Ag2MnSnS4 in I-42m by r2SCANh → net magnetization 0.00 μB per atom
Ni3Co4Ge2 in #164 by r2SCAN → net magnetization 0.82 μB per atom
Fe2Ga2S5 in #164 by r2SCAN (remark: not the ground state) → net magnetization 0.89 μB per atom
cubic Heusler MnNi2Ga by WC → net magnetization 0.99 μB per atom [experiment: saturation moment per atom 1.05 μB]
Fe4PdPt3 in #139 by r2SCAN+rVV10 → net magnetization 1.78 μB per atom
TiCrSi3C5 in P3m1 by LDA → net magnetization 0.20 μB per atom
Mg2Co3Ga in #166, ε_biax = +2% in the (0001) plane by HSE06 → net magnetization 0.97 μB per atom
HfCo2Au in #123 by BLYP → net magnetization 0.22 μB per atom
MoTiSe2Te2 in P2/m, on the lattice of HfTiSe2Te2 by r2SCAN+rVV10 → net magnetization 0.36 μB per atom
BaVNiP2 in #119, ε_biax = +0.8% in the (110) plane by r2SCAN → net magnetization 0.21 μB per atom
ErZnAsO in #166 by PBEsol+SOC → net magnetization 0.66 μB per atom
TiTa2V3N6 in #156, in the TiTa2Nb3N6 lattice by HSE06 → net magnetization 0.09 μB per atom
Mn2FeIn in #216, in the Mn2FeAl lattice by LDA → net magnetization 1.56 μB per atom
SrVF6 in #166, ε_biax = +2% in the (11-20) plane, all other strains zero by r2SCANh → net magnetization 0.12 μB per atom
ScCo4Zn in #216 by HSE06 → net magnetization 1.04 μB per atom
MnCo2Al in #225, ε_biax = -0.8% in the (001) plane by PBEsol → net magnetization 1.00 μB per atom [experiment: unstrained MnCo2Al (Fm-3m): saturation moment per atom 1.01 μB (bulk)]
Ti4N in #221, in the Zr4N lattice by MVS → net magnetization 0.24 μB per atom
Sr2MnO3 in #71 by HSE06 → net magnetization 0.62 μB per atom
EuPdZnAl2 in #42 by PBEsol+U → net magnetization 1.43 μB per atom
CuAgMnSiTe4 in #82 by LDA → net magnetization 0.62 μB per atom
HfV3S3Se5 in #6 by rVV10 → net magnetization 0.26 μB per atom
Pt6AuMn in #225 by AM05+SOC (remark: not the ground state) → net magnetization 0.59 μB per atom
RuWO5 in #107 by optB88-vdW+U → net magnetization 0.14 μB per atom
Mn6GaSn2Si3 in #65, pressurized to 16 GPa by r2SCAN → net magnetization 0.52 μB per atom
Mn2Ge in #194, ε_biax = +0.5% in the (0001) plane by r2SCAN+SOC → net magnetization 2.17 μB per atom
La2Co2NiPtAs4 in #21 by r2SCAN → net magnetization 0.35 μB per atom
FeGa2S4 (iron thiogallate) in #111, in the FeGa2Se4 lattice by r2SCAN → net magnetization 0.57 μB per atom
Fe2Pd3Zn in P4/mmm by LDA → net magnetization 1.06 μB per atom
MnAu2 in #139, in the TiAu2 lattice by PBEsol+SOC → net magnetization 1.34 μB per atom [experiment: unstrained MnAu2 (I4/mmm): saturation moment per atom 1.16 μB (in a saturating field, field-induced ferromagnetic state, above 20 kOe)]
VMnFeSn in #216, in the TaMnFeSn lattice by r2SCAN+SOC (remark: doubtful) → net magnetization 1.01 μB per atom
CoPdNi4 in #65 by WC → net magnetization 0.79 μB per atom
MnAuF6 in R-3 by r2SCAN → net magnetization 0.25 μB per atom